Computed values

## zinc blende GaAs [F-43m, cubic], H-Mg pair (H(i)–Mg(Ga)), q = -1, S = 1/2, approximate Cs symmetry
PBEsol on HSE06 geometries results
remark: this charge is never the stable one; not fully relaxed
net spin on all the As atoms: 0.39 electrons
net spin on all the Ga atoms: 0.41 electrons
net spin on all the H atoms: 0.17 electrons
net spin on all the Mg atoms: 0.02 electrons

## 4H-SiC, F-As pair (F(C)–As(Si)), 4H crystal, complex on hexagonal (h) silicon and cubic (k) carbon sites, Q = +1, electron spin 1/2, roughly C1 geometry
PBEsol on HSE06 geometries results
net spin on all the As atoms: 0.08 electrons
net spin on all the C atoms: 0.27 electrons
net spin on all the F atoms: 0.06 electrons
net spin on all the Si atoms: 0.59 electrons

## wurtzite GaN [P6_3mc, hexagonal], Li-As pair (Li(Ga)–As(N)), defect charge +1, electron spin 1/2, point symmetry ~C1
DD-PBE0 on HSE06 geometries results
remark: a lower, rearranged state exists
net spin on all the As atoms: 0.39 electrons
net spin on all the Ga atoms: 0.14 electrons
net spin on all the Li atoms: 0.01 electrons
net spin on all the N atoms: 0.46 electrons